DFT results

We ran vdW-DF-C09 on tetragonal NiCu₂Zn in P4/mmm and found that its calculated band gap is 0.0 eV. We ran DFT-HSE06 on orthorhombic BaCdLa₂O₅ in Immm and found that its calculated band gap is 3.1 eV. When trigonal ordered Sn₀.₂₅Ge₀.₇₅Te in P3m1 is calculated with DFT-HSE06 (remark: doubtful), the calculated band gap is 0.2 eV. We ran LDA (VWN) on tetragonal CsPb₂F₅ in I4/mmm (+1.6% uniaxial strain along [100]) and found that its calculated band gap is 3.5 eV. We ran r²SCAN+D4 on tetragonal ordered K₁.₅Na₀.₅Se in P4̄m2 and found that its calculated band gap is 2.4 eV. We ran PBE0+SOC on trigonal SrInSnH in P3m1 and found that its calculated band gap is 1.2 eV. When orthorhombic TiNbRu₃Ag in Amm2 is calculated with HISS, the calculated band gap is 0.0 eV. We ran HISS+SOC on orthorhombic ZrV₂C in Cmcm (on the lattice of NbV2C) and found that its calculated band gap is 0.0 eV. When tetragonal Pd₄CuIn₃ in P4/mmm is calculated with DFT-PBEsol, the calculated band gap is 0.0 eV. We ran DFT-HSE06 on hexagonal Ca₃Sr₃As₄P₂ in P6̄2m (on the lattice of Ba3Sr3As4P2) and found that its calculated band gap is 0.3 eV. When triclinic Nb₂N₂SO in P1̄ is calculated with DFT-HSE06, the calculated band gap is 1.1 eV. We ran PBEsol+SOC on LaMn2GeSi in I4mm and found that its calculated band gap is 0.0 eV.